crystal, space group, system, theory, remark, result
amorphous SiO2 with 4.1 F per nm², -, "C atom (bonded to 3 H and O; one of 4 alike) of intact adsorbed Hf(OMe)4, coverage 0.69 per nm²", PBEsol ΔSCF on r2SCAN+rVV10 geometries, "not checked against measurements; one small patch, and a learned potential made the glass; the surface is metastable, as it has a lower form; at best metastable, as a reacted form is lower", C 1s binding energy shift relative to C bonded to 3 H and O in gas-phase Hf(OMe)4 0.34 eV
HfO2 (hafnium(IV) oxide), Pca2_1, "F–N defect pair (F_O–N_O), charge +1, spin 1/2, on the O site with 3 Hf at a mean 2.10 Å and the O site with 3 Hf at a mean 2.10 Å, about C1 symmetry, nucleus: O with 3 Hf at 2.03 to 2.15 Å, 2.81 Å from the atom with the most spin", DD-PBE0 on HSE06 geometries, the electron may be partly the host's own, isotropic part of the ¹⁷O hyperfine tensor -9.13 MHz; uniaxial hyperfine constant b of the oxygen-17 nucleus (A∥ = a + 2b) -4.00 MHz; quadrupolar coupling constant χ of oxygen-17 1.88 MHz; ∫(ρ↑ − ρ↓) dV over the atom's Voronoi cell 0.022 electrons